Q: What does BEEF-vdW give for AlBa$_3$GaGeSi [Cc] (remark: doubtful: it includes the strain energy of another functional's geometry)?
A: The energy of mixing from Ba3Al2GeSi and Ba3Ga2GeSi in the C2/c structure is -2.242 meV/atom.